HSE06 gives monoclinic MgCdTe2(010) (Cm, no. 8) (6.9 Å film) a γ_surf of 0.31 J/m².